Computed values

Task: estimate the r2SCAN result for tetragonal BaLa2O2 (I4/mmm).
Answer: formation energy -2.46 eV/atom

Q: What does HSE12s give for tetragonal BaGaPt(100) surface (P4/nmm) (slab thickness = 9.3 Å) (remark: doubtful: it includes the strain energy of another functional's geometry)?
A: The surface energy is 0.62 J/m2.

Task: estimate the PBEsol result for the neutral point defect V_Ag in trigonal AgInZn (P3m1) (27 atoms per supercell) (remark: doubtful).
Answer: density of states within about 0.4 eV of the Fermi level 0.325 states/eV per atom

Q: What does r2SCAN give for Cu5PdIn2SnSb (Pm)?
A: The mean distance from Cu to its 11 nearest neighbours is 2.775 Å and the mean distance from Pd to its 11 nearest neighbours is 2.803 Å.

Q: What does r2SCAN give for the (110) surface of HgGeSe (Pmn21) (16.6 Å film)?
A: The theoretical band gap is 0.22 eV.

Task: estimate the r2SCAN result for a neutral Sn vacancy (site 3 of 6) in Sn6GeSi5 (P3m1) (36-atom cell, from the pure elements) (remark: doubtful).
Answer: formation energy 0.71 eV

Q: What does r2SCAN+D3(BJ) give for monoclinic Cd3S3SeZn(010) surface (Cm) (slab thickness = 4.1 Å)?
A: The ionization energy is 6.36 eV.

Q: What does r2SCAN give for the neutral point defect Zr_Hf (site 1 of 3) in trigonal CHfNZr (P3m1) (36 atoms per supercell)?
A: The mean outward shift of the defect site's first shell of neighbours is 0.022 Å and the largest shift of a host atom is 0.026 Å.

Q: What does PET-MAD-S 1.6 (machine-learned potential) give for monoclinic CuGaPt4 (C2/m)?
A: The lowest optical phonon at the zone centre (negative if imaginary) is 60.20 cm⁻¹.

Q: What does r2SCAN give for trigonal AsGa6N5 (P31m)?
A: The mean electron effective mass is 0.15 m_e.

Q: What does HSEsol give for tetragonal MoNbPt14 (P4/mmm)?
A: The density of states within about 0.4 eV of the Fermi level is 0.635 states/eV per atom.

Task: estimate the HSE06 result for a (001) film of TiNiCu2 (about 10 Å thick ({001} on the underlying tetragonal axes)).
Answer: density of states within about 0.2 eV of the Fermi level 0.398 states/eV per atom

Task: estimate the r2SCAN+SOC result for tetragonal Ir4Mg3Nb (P4/mmm).
Answer: density of states within about 0.4 eV of the Fermi level 0.249 states/eV per atom

Task: estimate the r2SCAN+D4 result for the neutral point defect Al_As (site 1 of 8) in monoclinic Al3As4Ga (Cm) (32-atom supercell, referenced to the pure elements) (remark: doubtful).
Answer: formation energy 3.93 eV

Q: What does PBEsol give for cubic Br6Rb2Sn?
A: The formation energy is -1.36 eV/atom.

Q: What does PBEsol give for the point defect Ge_Ta in α-CTa2 (P-3m1) (1 out of 18)?
A: The substitution energy is 3.21 eV.